Cu (fcc) sigma-9 (114)[1-10] symmetric tilt boundary containing Co, most stable site, solute coverage of 1 atom per 1.08 nm² by r2SCAN meta-GGA -> shortest Co-Cu distance from the solute 2.53 Å, Bader charge of the Co solute 0.24 e, Hirshfeld magnetic moment of the Co solute 1.90 μB, Voronoi volume of the Co solute 12.6 Å³